PBEsol run on YSH [P6_3/mmc], -1% (11-20) biaxial strain finished: softest optical mode frequency at q = 0 (negative if unstable) = 134.4 1/cm